Computed values

Within r2SCAN+rVV10//rev-vdW-DF2, Al(CH3CH(CH2)CH3)3 adsorbed on Al-terminated RuAl(100) precovered with 14.9 Al per nm² (surface cell area 1.61 nm²) (remark: the same calculation in rev-vdW-DF2 missed its lab check on clean surfaces; an adsorbed state may be short-lived; the layer is metastable; the clean surface was searched harder than the layer; it binds differently on the clean surface) is found to have a change in E_ads with respect to the pristine surface (positive = less strongly bound) of 0.67 eV.